HSE06 gives the (001) surface of intermetallic CaMg2Cu2 (C2/m) (10.0 Å film) a DOS within ~0.2 eV of E_F of 0.388 states/eV per atom.
HSE06 predicts that the (10-10) surface of CoIn8 (P-62m) (20.2 Å film) has a DOS within ~0.2 eV of E_F of 0.400 states/eV per atom.
HSE06 gives a (001)-oriented slab of intermetallic Ta10Nb (about 7 Å thick ({510} on the underlying cubic axes), with W for the outermost Ta) a DOS within ~0.2 eV of E_F of 0.714 states/eV per atom.
LDA (VWN) predicts that the (001) surface of intermetallic V2Pt (Fmmm) (11.7 Å film) has a DOS within ~0.2 eV of E_F of 1.457 states/eV per atom.
HSE12s predicts that strontium magnesium gallium germanide (SrMgGaGe2) (I-4m2) has a DOS within ~0.2 eV of E_F of 0.281 states/eV per atom.
r2SCAN gives the (11-20) surface of intermetallic YScCu2Ga2 (P-3m1) (8.5 Å film) a DOS within ~0.2 eV of E_F of 0.600 states/eV per atom.
rVV10 predicts that a nanosheet of NbSeTe (R3m) (3 layers) has a DOS within ~0.2 eV of E_F of 1.060 states/eV per atom.
LDA gives the (100) surface of barium silver gallium germanide (BaAg2GaGe) (P4/nmm) (9.1 Å film) a DOS within ~0.2 eV of E_F of 0.586 states/eV per atom.
optB86b-vdW gives α′-Ag3In (Pm-3m) a DOS within ~0.2 eV of E_F of 0.307 states/eV per atom and an average band velocity magnitude at E_F of 11.99 10⁵ m/s.
PBEsol gives the (11-20) surface of CaLa2Ir (R-3m) (4.1 Å film) a DOS within ~0.2 eV of E_F of 1.203 states/eV per atom.
r2SCAN predicts that the (110) surface of intermetallic ZrPtIn (F-43m) (9.0 Å film) has a DOS within ~0.2 eV of E_F of 1.039 states/eV per atom.
r2SCAN+SOC predicts that intermetallic ZrPdAg (I4mm) has a DOS within ~0.2 eV of E_F of 0.425 states/eV per atom and an average band velocity magnitude at E_F of 4.891 10⁵ m/s.
PBEsol predicts that YbCuBi (P63mc) (remark: doubtful) has a DOS within ~0.2 eV of E_F of 1.485 states/eV per atom.
r2SCAN gives the (100) surface of TiTa (Cmmm) (4.6 Å film) (remark: doubtful) a DOS within ~0.2 eV of E_F of 1.636 states/eV per atom.
HSE12s gives intermetallic Ta2Mo3 (P4/mmm) a DOS within ~0.2 eV of E_F of 0.493 states/eV per atom.
HSE06 predicts that the (10-10) surface of PdPtSb2 (P-3m1) (3.6 Å film) has a DOS within ~0.2 eV of E_F of 0.624 states/eV per atom.
optB88-vdW gives a nanosheet of Ni2S3Se (P-3m1) (2 layers) a DOS within ~0.2 eV of E_F of 0.424 states/eV per atom.
optPBE-vdW gives the (010) surface of calcium copper oxide (Ca3Cu2O5) (Immm) (3.8 Å film) a DOS within ~0.2 eV of E_F of 0.549 states/eV per atom.
HSE06 gives the (110) surface of hafnium zirconium vanadium nitride (HfZr3VN5) (I4mm) (4.5 Å film) (remark: not the ground state) a DOS within ~0.2 eV of E_F of 0.302 states/eV per atom, a spin polarization around the Fermi energy of -12.79 % and a maximum spin magnetic moment on a single atom of 2.016 Bohr magnetons.
PBEsol predicts that the (100) surface of Rh3Cu (I4/mmm) (7.5 Å film) has a DOS within ~0.2 eV of E_F of 1.828 states/eV per atom.
PBEsol predicts that the (100) surface of LuPb2 (I4/mmm) (11.5 Å film) has a DOS within ~0.2 eV of E_F of 0.864 states/eV per atom.
BEEF-vdW predicts that the (10-10) surface of Zr2TiAl3 (P63/mmc) (14.0 Å film) has a DOS within ~0.2 eV of E_F of 1.082 states/eV per atom.
r2SCAN+D3(BJ) predicts that the (100) surface of yttrium copper oxide (Y2Cu2O5) (C2/m) (5.7 Å film) has a DOS within ~0.2 eV of E_F of 0.295 states/eV per atom.
r2SCAN gives the (100) surface of YIn6 (P4/nbm) (9.8 Å film) a DOS within ~0.2 eV of E_F of 0.479 states/eV per atom.
r2SCAN gives the (110) surface of intermetallic Ru2Ir3Zn (P4/mmm) (5.7 Å film) a DOS within ~0.2 eV of E_F of 1.109 states/eV per atom.
LDA predicts that C3Si2W (I-4m2) has a DOS within ~0.2 eV of E_F of 0.538 states/eV per atom.
HSE06 gives the (110) surface of intermetallic Sc2PdAg (P4/mmm) (9.4 Å film) a DOS within ~0.2 eV of E_F of 0.615 states/eV per atom.
PBEsol predicts that the (010) surface of zirconium titanium nitride (ZrTi3N2) (Amm2) (3.5 Å film) has a DOS within ~0.2 eV of E_F of 0.764 states/eV per atom.
LDA gives the (110) surface of intermetallic RhCoZnAl (F-43m) (6.2 Å film) (remark: doubtful) a DOS within ~0.2 eV of E_F of 1.057 states/eV per atom and a spin polarization around the Fermi energy of -48.50 %.
LDA gives the (010) surface of magnesium rhodium silicide (MgRhSi2) (Cmcm) (13.4 Å film) a DOS within ~0.2 eV of E_F of 0.278 states/eV per atom.
LDA gives the (10-10) surface of CoPtCu4 (P-3m1) (4.5 Å film) a DOS within ~0.2 eV of E_F of 0.794 states/eV per atom, a spin polarization around the Fermi energy of -47.04 % and a maximum spin magnetic moment on a single atom of 1.662 Bohr magnetons.
PBEsol predicts that a (110)-oriented slab of intermetallic MgAgBi (about 12 Å thick) has a DOS within ~0.2 eV of E_F of 0.231 states/eV per atom.